Calculated properties

According to DFT-PBEsol, tetragonal CaSn2S3 (I4/mmm) has a formation enthalpy of -1.03 eV/atom.